First-principles data

Ca₂Ta₂₅C₂₇ in R3̄m, #166, far pair | r²SCAN | shortest distance between the two Ca atoms: 5.497 Å